Calculated properties

Calculations on gaseous BiPh3⁺ (doublet, cation of: triphenylbismuth) with ωB97X-D3(BJ) yield a Hirshfeld atomic charge of Bi of 0.61 e, a Hirshfeld charge on each phenyl ligand of 0.13 e, a Hirshfeld spin on Bi of 0.52 and a Hirshfeld spin population on each phenyl ligand of 0.16.

With ωB97X-D3(BJ), we obtain for gaseous Bi(SiH3)2⁺ (singlet, cation of: bis(silyl)bismuth) a Hirshfeld atomic charge of Bi of 0.61 e and a Hirshfeld charge on each silyl ligand of 0.20 e.

Calculations on gaseous Bi(OH)⁺ (doublet, cation of: hydroxobismuth) with ωB97X-D3(BJ) yield a Hirshfeld atomic charge of Bi of 1.05 e, a total Hirshfeld charge on the hydroxido ligand of -0.05 e, a Hirshfeld spin on Bi of 0.94 and a Hirshfeld ρs(OH ligand) of 0.06.